Computed values

gaseous SbOCl3, name: trichlorooxoantimony by binary-encounter-Bethe (BEB) theory on G0W0 levels//ωB97X-D3(BJ) (remark: not checked against measurements) -> electron-impact ionization rate coefficient (Maxwellian electrons, kT = 2 eV) 2e-16 m³/s, electron-impact ionization rate coefficient (Maxwellian electrons, kT = 3 eV) 2.2e-15 m³/s, electron-impact ionization rate coefficient (Maxwellian electrons, kT = 5 eV) 1.7e-14 m³/s, electron-impact ionization rate coefficient (Maxwellian electrons, kT = 10 eV) 9.8e-14 m³/s
gaseous CoBr(CO)2, name: bromodicarbonylcobalt by binary-encounter-Bethe (BEB) theory on G0W0 levels//ωB97X-D3(BJ) (remark: not checked against measurements) -> electron-impact ionization rate coefficient (Maxwellian electrons, kT = 2 eV) 4.9e-16 m³/s, electron-impact ionization rate coefficient (Maxwellian electrons, kT = 3 eV) 3.4e-15 m³/s, electron-impact ionization rate coefficient (Maxwellian electrons, kT = 5 eV) 1.9e-14 m³/s, electron-impact ionization rate coefficient (Maxwellian electrons, kT = 10 eV) 9.1e-14 m³/s
gaseous SiH3(NMe2), name: (dimethylamino)silane by binary-encounter-Bethe (BEB) theory on G0W0 levels//ωB97X-D3(BJ) (remark: not checked against measurements) -> electron-impact ionization rate coefficient (Maxwellian electrons, kT = 2 eV) 3.3e-16 m³/s, electron-impact ionization rate coefficient (Maxwellian electrons, kT = 3 eV) 2.6e-15 m³/s, electron-impact ionization rate coefficient (Maxwellian electrons, kT = 5 eV) 1.7e-14 m³/s, electron-impact ionization rate coefficient (Maxwellian electrons, kT = 10 eV) 9e-14 m³/s
gaseous MnCl, name: manganese monochloride by binary-encounter-Bethe (BEB) theory on G0W0 levels//ωB97X-D3(BJ) (remark: not checked against measurements) -> electron-impact ionization rate coefficient (Maxwellian electrons, kT = 2 eV) 4.5e-16 m³/s, electron-impact ionization rate coefficient (Maxwellian electrons, kT = 3 eV) 2.8e-15 m³/s, electron-impact ionization rate coefficient (Maxwellian electrons, kT = 5 eV) 1.5e-14 m³/s, electron-impact ionization rate coefficient (Maxwellian electrons, kT = 10 eV) 6.4e-14 m³/s
gaseous CuCl(thf), name: chloro(tetrahydrofuran)copper by binary-encounter-Bethe (BEB) theory on G0W0 levels//ωB97X-D3(BJ) (remark: not checked against measurements) -> electron-impact ionization rate coefficient (Maxwellian electrons, kT = 2 eV) 4.9e-16 m³/s, electron-impact ionization rate coefficient (Maxwellian electrons, kT = 3 eV) 3.6e-15 m³/s, electron-impact ionization rate coefficient (Maxwellian electrons, kT = 5 eV) 2.2e-14 m³/s, electron-impact ionization rate coefficient (Maxwellian electrons, kT = 10 eV) 1.2e-13 m³/s
gaseous PbO, name: lead monoxide by binary-encounter-Bethe (BEB) theory on G0W0 levels//ωB97X-D3(BJ) (remark: not checked against measurements; too low, as an outer core shell is left out) -> electron-impact ionization rate coefficient (Maxwellian electrons, kT = 2 eV) 3.7e-16 m³/s, electron-impact ionization rate coefficient (Maxwellian electrons, kT = 3 eV) 2.5e-15 m³/s, electron-impact ionization rate coefficient (Maxwellian electrons, kT = 5 eV) 1.3e-14 m³/s, electron-impact ionization rate coefficient (Maxwellian electrons, kT = 10 eV) 5.5e-14 m³/s
gaseous SiFCl2, name: dichlorofluorosilyl radical by binary-encounter-Bethe (BEB) theory on G0W0 levels//ωB97X-D3(BJ) (remark: not checked against measurements) -> electron-impact ionization rate coefficient (Maxwellian electrons, kT = 2 eV) 1.6e-16 m³/s, electron-impact ionization rate coefficient (Maxwellian electrons, kT = 3 eV) 1.6e-15 m³/s, electron-impact ionization rate coefficient (Maxwellian electrons, kT = 5 eV) 1.2e-14 m³/s, electron-impact ionization rate coefficient (Maxwellian electrons, kT = 10 eV) 6.6e-14 m³/s
gaseous Hf(NMe2)(OH)2, name: (dimethylamido)dihydroxohafnium by binary-encounter-Bethe (BEB) theory on G0W0 levels//ωB97X-D3(BJ) (remark: not checked against measurements) -> electron-impact ionization rate coefficient (Maxwellian electrons, kT = 2 eV) 1.6e-15 m³/s, electron-impact ionization rate coefficient (Maxwellian electrons, kT = 3 eV) 7.5e-15 m³/s, electron-impact ionization rate coefficient (Maxwellian electrons, kT = 5 eV) 3.4e-14 m³/s, electron-impact ionization rate coefficient (Maxwellian electrons, kT = 10 eV) 1.4e-13 m³/s
gaseous AlClBr2, name: dibromochloroaluminium by binary-encounter-Bethe (BEB) theory on G0W0 levels//ωB97X-D3(BJ) (remark: not checked against measurements) -> electron-impact ionization rate coefficient (Maxwellian electrons, kT = 2 eV) 3.1e-16 m³/s, electron-impact ionization rate coefficient (Maxwellian electrons, kT = 3 eV) 3e-15 m³/s, electron-impact ionization rate coefficient (Maxwellian electrons, kT = 5 eV) 2.1e-14 m³/s, electron-impact ionization rate coefficient (Maxwellian electrons, kT = 10 eV) 1.1e-13 m³/s
gaseous SiMeBr3, name: tribromo(methyl)silane by binary-encounter-Bethe (BEB) theory on G0W0 levels//ωB97X-D3(BJ) (remark: not checked against measurements) -> electron-impact ionization rate coefficient (Maxwellian electrons, kT = 2 eV) 4.8e-16 m³/s, electron-impact ionization rate coefficient (Maxwellian electrons, kT = 3 eV) 4.3e-15 m³/s, electron-impact ionization rate coefficient (Maxwellian electrons, kT = 5 eV) 2.9e-14 m³/s, electron-impact ionization rate coefficient (Maxwellian electrons, kT = 10 eV) 1.4e-13 m³/s
gaseous AsMe2(NEtMe), name: (ethylmethylamino)dimethylarsine by binary-encounter-Bethe (BEB) theory on G0W0 levels//ωB97X-D3(BJ) (remark: not checked against measurements) -> electron-impact ionization rate coefficient (Maxwellian electrons, kT = 2 eV) 8.1e-16 m³/s, electron-impact ionization rate coefficient (Maxwellian electrons, kT = 3 eV) 5.6e-15 m³/s, electron-impact ionization rate coefficient (Maxwellian electrons, kT = 5 eV) 3.3e-14 m³/s, electron-impact ionization rate coefficient (Maxwellian electrons, kT = 10 eV) 1.6e-13 m³/s